Formula; Symmetry; Case; Theory; Remark; Result
InGaAl8As8Sb2; Pm, No. 6; -; LAK; -; volume 25.6 Å³ per atom
Ca2Pd3AuSi4; P-4m2, No. 115; Cu_Au, 1 in 4; OFR2; -; density of states within about 0.4 eV of the Fermi level 0.468 states/eV per atom
YCuS2; P21/c, No. 14; Zr_Y, 1 in 8; r²SCAN; -; "calculated widest gap near the Fermi level 1.138 eV; calculated gap between filled and empty levels 0.178 eV"
Ti2Sn3SSe9; Cm, No. 8; two-dimensional (2D) nanosheet, 1 layer; r2SCAN+D3(BJ); doubtful; work function 6.02 eV
RuOsTe4; P2/m; (110) surface, 12.8 Å film; SG4; doubtful: it includes the strain energy of another functional's geometry; surface energy 0.93 J/m²
Ba2GeO2S2(010) surface; P21/m, No. 11; 12.2 Å film; HSE06; -; calculated smallest direct gap 4.384 eV
Hf2ZrCoCu2Al3(010) surface; Amm2, No. 38; 16.7 Å film; HSE06; doubtful: it includes the strain energy of another functional's geometry; surface energy 2.05 J/m²
4Hc-tantalum diselenide; -; Ti_Ta (site 1 of 2), 1 in 16; r2SCAN+D3(BJ); doubtful: the cells may differ in a second way, such as a distortion that only some of them made, so their differences needn't come from the stated change; change in volume per atom 0.243 %